{"compound": "ZnTi3N2", "space_group": "P63/mmc", "method": "r2SCAN+DMFT at 600 K with no U on the anions, paramagnetic, from the conductivity under 0.5 eV", "plasma energy of the conductivity under 0.5 eV by DMFT [eV]": 3.73}
{"compound": "Mn7ZnN2", "space_group": "P4/mmm", "method": "r2SCAN+DMFT at 600 K with no U on the anions and a fixed double counting, paramagnetic, from the conductivity under 0.5 eV", "plasma energy of the conductivity under 0.5 eV by DMFT [eV]": 3.53}